DD-RSH-CAM predicts that Ni at the Zn position (Ni_Zn) in zinc-blende ZnTe has a nearest-neighbour distance dNN of Ni (neighbour: Te), charge 0 of 2.63 Å, an off-centre displacement of the Ni atom at charge 0 of 0.10 Å, a nearest-neighbour distance dNN of Ni (neighbour: Te), charge -1 of 2.57 Å and an off-centre displacement of the Ni atom at charge -1 of 0.05 Å. r²SCAN + transition-state theory predicts that an O vacancy trapping two H in amorphous InGaZnO4 prepared by cooling at 3 K/ps (site average) (remark: a learned potential made the glass; not checked against measurements; in r2SCAN it would probably ionise first at some sites) has a decimal logarithm of the per-second rate of the lowest-barrier step from two metal-bonded H to one metal-bonded H plus a hydroxyl group at 100 °C, charge 0 of -3.4, a decimal logarithm of the per-second rate of the lowest-barrier step from two metal-bonded H to one metal-bonded H plus a hydroxyl group at 250 °C, charge 0 of 1.2 and a decimal logarithm of the per-second rate of the lowest-barrier step from two metal-bonded H to one metal-bonded H plus a hydroxyl group at 400 °C, charge 0 of 3.9. rev-vdW-DF2 predicts that the reaction Ru(C6H6)(chd)(g) + 1/2 O2(g) → Ru(s) + 2 C6H6(g) + H2O(g) (chd: 1,3-cyclohexadiene) (remark: this method missed its lab check, putting depositions too far uphill) has an E_elec(products) − E_elec(reactants) of -3.46 eV, a reaction free energy at 200 °C with each gas at 1 bar of -4.56 eV, a reaction free energy at 300 °C with each gas at 1 bar of -4.78 eV and a reaction free energy at 400 °C with each gas at 1 bar of -5.00 eV. r²SCAN-D4//PBE0-D3(BJ) gives the gas-phase reaction ZnCl(O2CH) → ZnHCl + CO2 (remark: not checked against measurements) an enthalpy of activation at 298 K (one step) of 129.2 kJ/mol.